crystal	symmetry	system	method	CBM depth below vacuum [eV]
calcite-type manganese(II) carbonate(10-11)	-	outermost layer half a plane of MnO₂, subsurface CO, from the bulk band edges	r2SCAN+U	1.69
tetragonal SrLaCrO₄(110)	I4mm	outermost layer half a plane of O, subsurface SrLaCrO₂, from the bulk band edges	r2SCAN+U	2.32